First-principles data

amorphous InGaZnO4 (cooled at 270 K/ps), Zn atom (bonded to 4 O; 2.54 Å from the defect) at interstitial H (charge -1; as H on metal; nearest metals Ga at 1.5 Å, Zn at 2.5 Å, In at 2.6 Å, Zn at 2.9 Å and In at 3.3 Å); r²SCAN (remark: such values missed their lab check; a learned potential made the glass; usually not the lowest form at this charge); quadrupole coupling C_Q of ⁶⁷Zn: 20.8 MHz; field-gradient asymmetry η: 0.72
amorphous Ga-Zn-O with Ga:Zn = 1:1, Zn atom (bonded to 4 O at 1.91 to 2.06 Å), defect-free quenched configuration #2; r²SCAN (remark: such values missed their lab check; a learned potential made the glass; the sign means little, as η is near 1); quadrupole coupling C_Q of ⁶⁷Zn: -21.0 MHz; field-gradient asymmetry η: 0.94
amorphous In-Zn-O with In:Zn = 1:3, Zn atom (bonded to 4 O; to 5 O without the defect; 2.22 Å from the defect) at an O vacancy (charge 0; the missing O was bonded to 2 In and 2 Zn; nearest metals Zn at 1.6 Å, In at 2.0 Å, Zn at 2.2 Å, In at 2.6 Å and Zn at 2.7 Å); r²SCAN (remark: such values missed their lab check; a learned potential made the glass; it may ionize in a larger cell); quadrupole coupling C_Q of ⁶⁷Zn: -12.9 MHz; field-gradient asymmetry η: 0.82
amorphous oxide with a metal composition of In:Ga:Zn = 1:1:4, Zn atom (neighbours O at 1.91 and 1.93 Å; H at 1.64 Å; nearest metal Zn at 2.57 Å; 1.64 Å from the defect) at an O vacancy holding one H (charge -1; as H on metal; the missing O was bonded to 4 Zn; nearest metals Zn at 1.1 Å, Zn at 1.6 Å, Zn at 2.2 Å, Zn at 3.2 Å and Zn at 3.3 Å); LAK on r2SCAN geometries (remark: such values missed their lab check; a learned potential made the glass; metals trap two of the electrons, and in HSE06 such forms are almost never as stable as charge +1; includes a lasting rearrangement of the glass); quadrupole coupling C_Q of ⁶⁷Zn: 33.3 MHz; field-gradient asymmetry η: 0.05
amorphous oxide with a metal composition of In:Ga:Zn = 2:1:1, Zn atom (neighbours O at 1.91, 1.92, 1.94 and 2.04 Å; nearest metal Zn at 2.86 Å; 2.08 Å from the defect) at an O vacancy (charge +2; the missing O was bonded to 3 In and 1 Zn; nearest metals Zn at 2.1 Å, In at 2.2 Å, In at 2.8 Å, In at 2.9 Å and Ga at 3.1 Å); LAK on r2SCAN geometries (remark: such values missed their lab check; a learned potential made the glass; includes a lasting rearrangement of the glass); quadrupole coupling C_Q of ⁶⁷Zn: 27.1 MHz; field-gradient asymmetry η: 0.76
amorphous In-Zn oxide (In:Zn = 1:1), Zn atom (bonded to 4 O; 3.75 Å from the defect) at an O vacancy holding one H (charge +1; as H on metal; the missing O was bonded to 3 In and 1 Zn; nearest metals Zn at 2.0 Å, In at 2.2 Å, In at 2.2 Å, In at 2.7 Å and Zn at 3.3 Å); LAK on r2SCAN geometries (remark: such values missed their lab check; a learned potential made the glass); quadrupole coupling C_Q of ⁶⁷Zn: 21.3 MHz
amorphous Ga-Zn oxide (Ga:Zn = 1:2), Zn atom (bonded to 4 O; 3.92 Å from the defect) at an O vacancy holding two H (charge 0; as two H on metals; the missing O was bonded to 2 Ga and 1 Zn; nearest metals Ga at 1.8 Å, Zn at 2.0 Å, Zn at 2.5 Å, Zn at 2.6 Å and Zn at 3.5 Å); r²SCAN (remark: such values missed their lab check; a learned potential made the glass; includes a lasting rearrangement of the glass; the sign means little, as η is near 1); quadrupole coupling C_Q of ⁶⁷Zn: -22.1 MHz; field-gradient asymmetry η: 0.94
amorphous oxide with a metal composition of In:Ga:Zn = 10:1:1, Zn atom (bonded to 4 O; to 5 O without the defect; 3.95 Å from the defect) at an O vacancy (charge +2; the missing O was bonded to 2 In and 1 Ga; nearest metals In at 2.0 Å, In at 2.2 Å, Ga at 2.3 Å, In at 3.6 Å and Zn at 3.8 Å); LAK on r2SCAN geometries (remark: such values missed their lab check; a learned potential made the glass; includes a lasting rearrangement of the glass); quadrupole coupling C_Q of ⁶⁷Zn: 30.8 MHz
amorphous oxide with a metal composition of In:Ga:Zn = 1:1:2, Zn atom (bonded to 5 O; to 4 O without the defect; 2.92 Å from the defect) at interstitial H (charge +1; as a hydroxyl; nearest metals Zn at 2.5 Å, Zn at 2.6 Å, Zn at 2.6 Å, Zn at 2.9 Å and Zn at 3.0 Å); HSE06 on r2SCAN geometries (remark: such values missed their lab check; a learned potential made the glass; includes a lasting rearrangement of the glass); quadrupole coupling C_Q of ⁶⁷Zn: -19.9 MHz
amorphous oxide with a metal composition of In:Ga:Zn = 2:2:1, Zn atom (bonded to 4 O; to 5 O without the defect; 2.41 Å from the defect) at interstitial H (charge -1; as a hydroxyl; nearest metals Zn at 2.3 Å, Zn at 2.4 Å, Ga at 2.7 Å, Zn at 2.7 Å and Ga at 2.7 Å); HSE06 on r2SCAN geometries (remark: such values missed their lab check; a learned potential made the glass; the structure isn't a minimum in HSE06; metals trap two of the electrons, and in HSE06 such forms are almost never as stable as charge +1); quadrupole coupling C_Q of ⁶⁷Zn: -24.5 MHz
amorphous oxide with a metal composition of In:Ga:Zn = 3:1:2, Zn atom (bonded to 5 O at 1.98 to 2.42 Å), defect-free quenched configuration #5; r2SCAN with semicore states (remark: such values missed their lab check; a learned potential made the glass; the sign means little, as η is near 1); quadrupole coupling C_Q of ⁶⁷Zn: -8.0 MHz
amorphous Ga-Zn oxide (Ga:Zn = 1:5), Zn atom (bonded to 4 O; 3.17 Å from the defect) at interstitial H (charge +1; as a hydroxyl; nearest metals Zn at 2.3 Å, Zn at 2.4 Å, Zn at 2.5 Å, Zn at 2.7 Å and Zn at 3.0 Å); r²SCAN (remark: such values missed their lab check; a learned potential made the glass; the sign means little, as η is near 1); quadrupole coupling C_Q of ⁶⁷Zn: 22.9 MHz; field-gradient asymmetry η: 0.96
amorphous Ga-Zn-O with Ga:Zn = 5:1, Zn atom (bonded to 5 O at 1.90 to 2.29 Å), defect-free quenched configuration #2; r2SCAN with semicore states (remark: such values missed their lab check; a learned potential made the glass); quadrupole coupling C_Q of ⁶⁷Zn: -25.2 MHz
amorphous Ga-Zn-O with Ga:Zn = 2:1, Zn atom (bonded to 4 O; 3.62 Å from the defect) at an O vacancy holding one H (charge +1; as H on metal; the missing O was bonded to 2 Ga and 1 Zn; nearest metals Ga at 1.8 Å, Zn at 2.0 Å, Ga at 2.5 Å, Zn at 3.1 Å and Ga at 3.3 Å); r²SCAN (remark: such values missed their lab check; a learned potential made the glass); quadrupole coupling C_Q of ⁶⁷Zn: 26.3 MHz; field-gradient asymmetry η: 0.89
amorphous oxide with a metal composition of In:Ga:Zn = 2:1:2, Zn atom (bonded to 4 O; 3.68 Å from the defect) at an O vacancy (charge 0; the missing O was bonded to 1 In, 1 Ga and 1 Zn; nearest metals Ga at 1.5 Å, Zn at 1.6 Å, In at 2.2 Å, Zn at 3.3 Å and Zn at 3.4 Å); LAK on r2SCAN geometries (remark: such values missed their lab check; a learned potential made the glass); quadrupole coupling C_Q of ⁶⁷Zn: -21.0 MHz
amorphous oxide with a metal composition of In:Ga:Zn = 4:2:3, Zn atom (bonded to 4 O; 3.47 Å from the defect) at an O vacancy holding one H (charge -1; as H on metal; the missing O was bonded to 1 In, 1 Ga and 2 Zn; nearest metals Ga at 1.7 Å, Zn at 2.1 Å, In at 2.5 Å, Zn at 2.9 Å and Zn at 3.5 Å); LAK on r2SCAN geometries (remark: such values missed their lab check; a learned potential made the glass; it may ionize in a larger cell; metals trap two of the electrons, and in HSE06 such forms are almost never as stable as charge +1; the sign means little, as η is near 1); quadrupole coupling C_Q of ⁶⁷Zn: 5.2 MHz
amorphous oxide with a metal composition of In:Ga:Zn = 5:1:6, Zn atom (bonded to 4 O; 3.09 Å from the defect) at an O vacancy holding one H (charge -1; as H on metal; the missing O was bonded to 1 In and 3 Zn; nearest metals Zn at 1.6 Å, Zn at 1.8 Å, In at 2.0 Å, Zn at 2.2 Å and Zn at 3.1 Å); r²SCAN (remark: such values missed their lab check; a learned potential made the glass; it may ionize in a larger cell; metals trap two of the electrons, and in HSE06 such forms are almost never as stable as charge +1); quadrupole coupling C_Q of ⁶⁷Zn: -16.9 MHz; field-gradient asymmetry η: 0.57
amorphous oxide with a metal composition of In:Ga:Zn = 2:1:3, Zn atom (bonded to 4 O at 1.95 to 2.06 Å) (the higher in coupling of 2 such), defect-free quenched configuration #1; r2SCAN with semicore states (remark: such values missed their lab check; a learned potential made the glass); quadrupole coupling C_Q of ⁶⁷Zn: 28.6 MHz
amorphous In-Zn oxide (In:Zn = 1:5), Zn atom (with a share of the trapped electrons; neighbours O at 1.89, 1.92 and 2.05 Å; nearest metal Zn at 2.77 Å; 2.34 Å from the defect) at interstitial H (charge -1; as a hydroxyl; nearest metals Zn at 2.3 Å, Zn at 2.3 Å, In at 2.5 Å, Zn at 2.6 Å and Zn at 2.6 Å); LAK on r2SCAN geometries (remark: such values missed their lab check; a learned potential made the glass; it may ionize in a larger cell; metals trap two of the electrons, and in HSE06 such forms are almost never as stable as charge +1; includes a lasting rearrangement of the glass); quadrupole coupling C_Q of ⁶⁷Zn: -27.0 MHz; field-gradient asymmetry η: 0.55